Simulation summary

Antimony substituting for zinc in zinc oxide (ZnO) (charge +2, spin 1/2, about C3v symmetry, nucleus: Zn with 4 O at 1.93 to 2.09 Å, 3.35 Å from the atom with the most spin, mean of 3 alike) was studied in PBEsol on HSE06 geometries (remark: this charge is never the stable one; the isotropic part lacks core polarization), where its isotropic ⁶⁷Zn hyperfine coupling a equals 1.02 MHz and its axial ⁶⁷Zn hyperfine coupling b (A∥ = a + 2b) equals 0.37 MHz.